Simulation summary

Q: What does PET-OMat-S (machine-learned potential) give for Pb$_4$S$_4$SnTe (R3m, No. 160) (uniaxial [010] strain of +4.5%)?
A: The mean atomic volume is 28.5 A^3/atom.

Task: estimate the DFT (PBEsol) result for Fe$_3$Zn (Pm$\bar{3}$m, No. 221).
Answer: stiffness matrix element C12 129.8 GPa, stiffness matrix element C44 131.7 GPa, maximum local spin moment 2.260 Bohr magnetons and isotropic Poisson ratio (VRH) 0.315

Q: What does DFT-LDA give for Sb2Te3 (R-3m)?
A: The formation energy per atom is -0.12 eV atom⁻¹.
Experiment gives it a formation enthalpy of -56.5 kJ/mol (rhombohedral, 298 K).

Task: estimate the DFT (PBE) result for AgCoCu$_2$ (P2/m, No. 10).
Answer: Ag-site bond length averaged over the 14 nearest neighbours 2.813 Å